DFT results

Zn3SiGe2S9, isolated sheet by DFT (LDA) (remark: doubtful: the cell and its end members may not have kept one structure) -> energy of mixing from ZnSiS3 and ZnGeS3 as such sheets -14.35 meV/atom